{"compound": "CuAu₅(110)", "space_group": "No. 123", "system": "6.1 Å slab", "method": "HSE06", "WF [eV]": 4.93}
{"compound": "PtNb₄", "space_group": "No. 12", "method": "SOGGA", "remark": "doubtful: it includes the strain energy of another functional's geometry", "heat of formation [eV atom⁻¹]": -0.23}
{"compound": "In₄CuIr", "space_group": "No. 69", "system": "neutral indium-on-iridium antisite (In_Ir), 24 atoms per supercell, pure elements as reference", "method": "mBEEF", "remark": "doubtful: it includes the strain energy of another functional's geometry", "defect formation enthalpy ΔHf [eV]": 1.18}
{"compound": "Ag₆LaSr₂", "system": "(101̄0) thin film, thickness ≈ 14 Å, indexed as {11-20} in the underlying hexagonal cell", "method": "HSE06", "WF [eV]": 3.10}
{"compound": "ordered In₀.₂Ga₀.₈As₀.₂Sb₀.₈(100)", "space_group": "No. 44", "system": "6.5 Å slab", "method": "HISS+SOC", "theoretical VBM–CBM gap [eV]": 0.75}
{"compound": "AlPtHf", "space_group": "No. 189", "method": "MACE-MPA-0 (machine-learned potential)", "average volume per atom [Å³ per atom]": 17.6}
{"compound": "tristrontium dibismuthide(0001)", "space_group": "No. 167", "system": "10.8 Å slab", "method": "PBEsol", "surface energy γ [J/m2]": 0.42}
{"compound": "CoZrGe", "space_group": "No. 62", "method": "PET-OMat-S (machine-learned potential)", "average volume per atom [Å³ per atom]": 15.6}